First-principles data

Zr2CaSrO6 [I-42m], uniaxially strained by +1% along [001] by rigid-ion Morse (force field) -> total energy per atom referenced to zero strain 1.709 meV atom⁻¹, stress along the uniaxial loading direction (positive for tension) 3.925 GPa